{"formula": "CaNiIn2", "sg": "Cmcm", "case": "(001) surface, 3.8 Å film", "xc": "DFT (r2SCAN)", "density of electronic states g(E) within roughly 0.2 eV on either side of the Fermi level [states/eV per atom]": 1.044}
{"formula": "In4GaAl3Sb8", "sg": "R3m", "case": "neutral Sb vacancy (next to 1 Ga and 3 In), 32-atom cell, from the pure elements", "xc": "vdW-DF-cx", "remark": "doubtful: it includes the strain energy of another functional's geometry", "formation energy E_f [eV]": 2.05}
{"formula": "potassium rhodium selenide KRhSe2", "sg": "P-3m1", "case": "(10-10) surface plane, 13.2 Å film", "xc": "hybrid DFT (HSE06)", "surface energy γ [J/m²]": 0.47}
{"formula": "C11b MoGe2", "case": "Pb(Mo), 6.25% Pb", "xc": "hybrid DFT (HSE06)", "density of electronic states g(E) within roughly 0.4 eV on either side of the Fermi level [states/eV per atom]": 0.234}
{"formula": "intermetallic Pt4Pd5In4", "sg": "P-1", "case": "Pd(Pt)^{0} (site 1 of 2), 26-atom cell", "xc": "DFT (r2SCAN)", "average displacement of first-nearest-neighbor atoms away from the defect site [angstrom]": 0.001, "displacement d_max of the most displaced host atom [angstrom]": 0.022}
{"formula": "Pt2Al3", "sg": "P-3m1", "case": "Pb substituting for Pt, 1 in 18", "xc": "DFT (r2SCAN)", "density of electronic states g(E) within roughly 0.4 eV on either side of the Fermi level [states/eV per atom]": 0.160}
{"formula": "calcium silver copper arsenide Ca2AgCu4As3", "sg": "P-4m2", "xc": "DFT (r2SCAN)", "average volume per atom [Å³/atom]": 17.7}
{"formula": "PtSeTe", "sg": "P-3m1", "case": "Te(Se)^{0}, 24-atom cell, from the pure elements", "xc": "PET-OMAD-S (machine-learned potential)", "remark": "doubtful: it includes the strain energy of another functional's geometry", "formation energy E_f [eV]": -0.05}
{"formula": "NaY3SiS7", "sg": "P63", "case": "neutral Na interstitial, 24-atom cell", "xc": "DFT (LDA)", "remark": "doubtful", "total spin magnetic moment of the cell [μB]": 0.000, "maximum local spin moment [μB]": 0.000}
{"formula": "intermetallic Hf4ZrSc3Al12", "sg": "P1", "xc": "PET-OMat-S (machine-learned potential)", "compression modulus [GPa]": 97}
{"formula": "intermetallic YPtGa4", "sg": "Cmcm", "case": "(110) surface plane, 4.1 Å film", "xc": "hybrid DFT (HSE06)", "calculated Eg [eV]": 0.00}
{"formula": "YRhNiB2C", "sg": "I-4m2", "case": "(100) surface plane, 7.2 Å film", "xc": "TM", "remark": "doubtful: it includes the strain energy of another functional's geometry", "surface energy γ [J/m²]": 2.57}